Task: estimate the DFT (r2SCAN) result for Ba2YInSe5 [Cmc21] (+3% (001) biaxial strain).
Answer: longest distance from Se to its first shell of neighbours 2.990 Å and strain normal to the (001) plane -2.776 %

Task: estimate the r²SCAN+D3(BJ) result for selenium [Pmma] (-3% (001) biaxial strain).
Answer: longest distance from Se to its first shell of neighbours 2.619 Å and strain normal to the (001) plane 3.247 %

Task: estimate the DFT-PBEsol result for HfVSe4 [Pc] (-0.75% (001) biaxial strain).
Answer: longest distance from Se to its first shell of neighbours 2.851 Å and strain normal to the (001) plane 0.733 %

Task: estimate the rev-vdW-DF2 result for ordered GeS0.125Se0.875 [Cm] (uniaxial strain ∥ [010]: -0.75%).
Answer: longest distance from Se to its first shell of neighbours 2.617 Å and mean transverse strain 0.326 %

Q: What does PBE+D3(BJ) give for ordered W0.75Mo0.25Se2 [Imm2]?
A: The longest distance from Se to its first shell of neighbours is 2.536 Å.

Q: What does DFT-PBE give for MgMn2Se3 [Cmcm] (+3% (001) biaxial strain)?
A: The longest distance from Se to its first shell of neighbours is 2.796 Å and the strain normal to the (001) plane is -1.803 %.

Q: What does DFT-PBEsol give for Na2MgSe2 [Ibam] (-2.4% uniaxial strain along [001])?
A: The longest distance from Se to its first shell of neighbours is 3.237 Å and the mean transverse strain is 0.517 %.

Task: estimate the DFT (LDA) result for manganese(II) selenide [Pmc21] (uniaxial strain ∥ [100]: -2%).
Answer: longest distance from Se to its first shell of neighbours 2.412 Å and mean transverse strain 0.721 %

Task: estimate the DFT-PBEsol result for ordered CdS0.8Se0.2 [Imm2] (uniaxial strain ∥ [001]: +2.4%).
Answer: longest distance from Se to its first shell of neighbours 2.630 Å and mean transverse strain -1.009 %

Q: What does DFT-PBE give for LuScTa2Se8 [Cm] (-3% biaxial strain in the (010) plane)?
A: The longest distance from Se to its first shell of neighbours is 2.825 Å and the strain normal to the (010) plane is 1.911 %.

Task: estimate the DFT-PBEsol result for CaMnSSe [Cm] (uniaxial strain ∥ [100]: +0.8%).
Answer: longest distance from Se to its first shell of neighbours 2.904 Å and mean transverse strain -0.243 %

Task: estimate the DFT (r2SCAN) result for Cd3Zn2S3Se2 [Cm] (uniaxial strain ∥ [001]: +1.5%).
Answer: longest distance from Se to its first shell of neighbours 2.668 Å and mean transverse strain -0.437 %

Task: estimate the r²SCAN+D3(BJ) result for ordered MoS1.5Se0.5 [P21/m] (-2.4% (001) biaxial strain).
Answer: longest distance from Se to its first shell of neighbours 2.507 Å and strain normal to the (001) plane 1.022 %

Q: What does DFT-PBEsol give for Ga6Se7 [P21/m] (4 GPa)?
A: The longest distance from Se to its first shell of neighbours is 2.700 Å and the change in volume is -6.698 %.

Q: What does PBE+D3(BJ) give for SnSSe [P2/m] (uniaxial strain ∥ [001]: +2%)?
A: The longest distance from Se to its first shell of neighbours is 2.729 Å and the mean transverse strain is -0.631 %.

Task: estimate the DFT-PBEsol result for HFeSe2 [Pnnm] (+2.4% (001) biaxial strain).
Answer: longest distance from Se to its first shell of neighbours 1.719 Å and strain normal to the (001) plane -1.590 %